Within r²SCAN, the rhombohedral CaAg4Sb2(10-14) surface [R-3m, No. 166] (outermost layer Ag, subsurface Ag and Sb) is found to have a mean in-plane tensile surface stress of 0.6 N/m.
the orthorhombic Zr4AlC2(001) surface [Cmcm, No. 63] (outermost layer a half layer of ZrAl, subsurface Zr) was studied in r²SCAN, where its mean in-plane tensile surface stress equals 4.3 N/m.